Calculated properties

We ran HSE06 on BaZrAsPO8 (space group Cm) and found that its energy of formation is -2.64 eV per atom.
When Cs2Pd2PtSe4 (space group Fmmm) (biaxial ε_∥ = +1.5%, (010) plane) is calculated with HSE06, the calculated band gap is 1.84 eV.
When HgZn2SeTe2 (space group Imm2) (uniaxial ε_[010] = +1%, ε_⊥ = 0) is calculated with HISS, the lowest optical phonon at the zone centre (negative if imaginary) is 33.32 cm⁻¹.
When CuGa2AsS2 (space group I-4m2) (uniaxial strain ∥ [100]: +2%) is calculated with PBEsol, the volume is 19.9 Å³ per atom.
We ran MACE-MPA-0 (machine-learned potential) on B20 PtAl (uniaxial strain ∥ [111]: +2.4%) and found that its energy relative to the unstrained cell is 4.462 meV/atom and its uniaxial stress, positive in tension is 3.936 GPa.
We ran r2SCAN on Ir3Ga2Al (space group P4/mmm) (biaxial ε_∥ = +0.75%, (001) plane) (remark: doubtful: the average over energy may be far from the value at the Fermi level itself, and can even change the other way) and found that its density of states within about 0.2 eV of the Fermi level is 0.409 states/eV per atom.
We ran rev-vdW-DF2 on N2Te3O (space group Cc) and found that its density of states within about 0.4 eV of the Fermi level is 0.236 states/eV per atom.
When CuSn2GaO4 (space group C2/m) (+3% uniaxial strain along [001]) is calculated with optB88-vdW, the energy relative to the unstrained cell is 5.714 meV/atom and the uniaxial stress, positive in tension is 4.046 GPa.